First-principles data

RbSbS2 (space group C2/c)
functional: r²SCAN
static dielectric constant κ: 14.7